Computed values

Sn7Si5 (Cm)
functional: SevenNet-0 (machine-learned potential)
E_form: 0.15 eV/atom

SnMgO2 (P4mm)
functional: PBEsol+D3
remark: doubtful: it includes the strain energy of another functional's geometry
E_form: -1.82 eV/atom

Bi2Sb2SeTe5 (Cm)
functional: PET-MAD-S 1.6+D3(BJ) (machine-learned potential)
E_form: -0.24 eV/atom

LiPSe2 (P4/mmm)
functional: PET-OMat-S (machine-learned potential)
E_form: -0.35 eV/atom